Computed values

According to HSE06@PBE, a nanosheet of arsenic triselenide in C2/m (2 layers) has an electron affinity (EA) of 4.21 eV.
At the SCAN level, the (010) surface of Al6P2As3Sb in Cm (12.1 Å film) shows an electron affinity (EA) of 3.76 eV.
At the PBE+D4 level, the (110) MgZnO2 surface in P4/mmm (6.4 Å film) shows an electron affinity (EA) of 3.23 eV.
According to DFT-PBE, the (110) zinc-blende hafnium carbide surface (7.1 Å film) has an electron affinity (EA) of 2.95 eV.
According to DFT-PBE, the (11-20) CuPt-ordered Ga2AsSb surface in R3m (6.4 Å film) has an electron affinity (EA) of 4.61 eV.
According to DFT-PBEsol, the (11-20) InAlNSb surface in P3m1 (3.9 Å film) has an electron affinity (EA) of 3.66 eV.
According to DFT-PBE, the (11-20) CuNbO3 surface in R-3c (7.7 Å film) has an electron affinity (EA) of 4.68 eV.
According to DFT-PBE, a (10-10) film of GaN (about 11 Å thick) has an electron affinity (EA) of 4.21 eV.
At the DFT-PBEsol level, the (010) surface of AlNbO4 in Pnc2 (9.2 Å film) shows an electron affinity (EA) of 4.45 eV.
According to DFT (LDA), a nanosheet of Bi2Sb2Se3Te3 (remark: doubtful) has an electron affinity (EA) of 4.80 eV.
At the DFT-PBEsol level, the (10-10) ZrSiC2 surface in P6_3mc (8.5 Å film) shows an electron affinity (EA) of 2.95 eV.
According to DFT (LDA), the (11-20) InGaAs2 surface in P3m1 (6.3 Å film) has an electron affinity (EA) of 4.50 eV.
At the DFT (r2SCAN) level, the (11-20) HgZnTe2 surface in R3m (6.7 Å film) shows an electron affinity (EA) of 3.90 eV.
According to DFT-PBE, the (110) surface of chalcopyrite AgInSe2 in I-42d (8.8 Å film) has an electron affinity (EA) of 4.60 eV.
At the HSE06@PBE level, the (010) surface of In2GaP3 in Imm2 (18.2 Å film) shows an electron affinity (EA) of 3.67 eV.
At the DFT-PBEsol level, the (100) LiBeAs surface in P4/nmm (3.7 Å film) shows an electron affinity (EA) of 2.50 eV.
According to DFT-PBE, a (110)-oriented film of indium arsenide (about 11 Å thick) has an electron affinity (EA) of 4.27 eV.
At the HSE06@PBE level, the (010) surface of monoclinic NaOH in P21/m (8.4 Å film) shows an electron affinity (EA) of 1.34 eV.
According to DFT (r2SCAN), the (100) lithium calcium silicate surface in I-42m (7.5 Å film) has an electron affinity (EA) of 2.98 eV.
At the r²SCAN+rVV10 level, a nanosheet of rhombohedral bismuth selenide (3 layers) shows an electron affinity (EA) of 5.11 eV.
Experiment gives SnO2 (P42/mnm) an electron affinity of 5 eV. According to hybrid DFT (HSE06), the (0001) tin dioxide surface in P3_121 (10.4 Å film) has an electron affinity (EA) of 5.21 eV.
According to PBE+D3(BJ), a sheet of Mo2TeS3 in Cm (1 layer) (remark: doubtful) has an electron affinity (EA) of 3.54 eV.
According to DFT-PBE, a nanosheet of platinum diselenide has an electron affinity (EA) of 4.24 eV.
Experimentally, AlAs (F-43m) has an electron affinity of 3.5 eV (300 K). At the DFT-PBEsol level, the (10-10) wurtzite aluminum arsenide surface (6.9 Å film) shows an electron affinity (EA) of 3.91 eV.
At the DFT-PBEsol level, the (010) surface of GaBAl2As2Sb2 in Cm (8.0 Å film) shows an electron affinity (EA) of 4.34 eV.
According to DFT-PBE, the (001) surface of LiAlO2 in P41212 (6.3 Å film) has an electron affinity (EA) of 2.49 eV.
According to r²SCAN+D3(BJ)-ATM, a nanosheet of tungsten diselenide has an electron affinity (EA) of 3.63 eV.
According to SCAN, the (010) surface of GaAl2As3 in Imm2 (12.2 Å film) has an electron affinity (EA) of 4.06 eV.
According to DFT-PBE, the (11-20) surface of Cd3S2Se in P3m1 (6.4 Å film) has an electron affinity (EA) of 4.17 eV.
At the DFT (r2SCAN) level, the (11-20) AuAlTe2 surface in P3m1 (4.4 Å film) shows an electron affinity (EA) of 3.52 eV.
According to DFT-PBEsol, the (001) SnGeO4 surface in P2_1/c (9.8 Å film) has an electron affinity (EA) of 6.69 eV.
According to PBE+D3(BJ), a nanosheet of HfSSe in P3m1 (1 layer) has an electron affinity (EA) of 5.00 eV.